compound & space group & method & electronic permittivity \\
\hline
calcium gadolinium oxoborate & Cm & B3LYP & 2.89 \\